Relaxed structures from a DFT study of the gas-phase oxidative addition Rh(acac)(CO) + H2S → RhH(acac)(SH)(CO); acac: acetylacetonate

They can include metastable forms and fragments. Learned potentials proposed many of the starting structures.

A free molecule (6 C, 9 H, 3 O, 1 Rh and 1 S atoms, singlet), relaxed in ωB97X-D3(BJ):
20
pbc="F F F"
Rh -0.749 1.619 -0.843
C -1.415 -1.304 2.315
H -1.493 -0.582 3.141
H -2.44 -1.603 2.044
H -0.854 -2.186 2.65
C -0.772 -0.625 1.129
O -1.392 0.397 0.702
C 0.417 -1.158 0.592
H 0.83 -2.043 1.076
C 1.09 -0.675 -0.539
C 2.318 -1.394 -1.039
H 3.166 -0.691 -1.043
H 2.571 -2.27 -0.428
H 2.149 -1.707 -2.08
O 0.764 0.346 -1.235
C -2.123 2.844 -0.544
O -2.939 3.606 -0.342
H 0.061 2.501 0.049
S -0.125 2.846 -2.651
H 0.935 2.078 -2.953

The reactants' complex (6 C, 9 H, 3 O, 1 Rh and 1 S atoms, singlet), relaxed in ωB97X-D3(BJ):
20
pbc="F F F"
Rh -1.446 0.032 1.234
C 2.301 2.044 0.491
H 3.068 1.949 -0.288
H 2.753 1.858 1.477
H 1.912 3.074 0.5
C 1.147 1.087 0.292
O 0.245 1.16 1.178
C 1.161 0.222 -0.823
H 2.017 0.291 -1.494
C 0.167 -0.712 -1.145
C 0.322 -1.563 -2.385
H -0.535 -1.384 -3.052
H 1.254 -1.353 -2.927
H 0.299 -2.625 -2.097
O -0.898 -0.932 -0.479
C -1.986 0.895 2.759
O -2.321 1.442 3.71
S -3.328 -1.253 1.169
H -3.115 -1.878 -0.006
H -3.016 -2.352 1.886
